Q: What does WC give for CsPtF6 (R-3m) (under uniaxial strain of -2% in the [1-100] direction)?
A: The volume is 16.5 A^3/atom.